compound	space group	case	functional	remark	LTC at 300 K with the defect modelled solely by changes in interatomic force constants [W/(m·K)]
3C-SiC	F-43m	Ag on C's site, charge +3, no free-carrier scattering, 1e20 defects/cm³	r²SCAN + T-matrix and Boltzmann transport	this method missed its lab check on dopants that give free carriers; the defect's scattering is probably a little low	247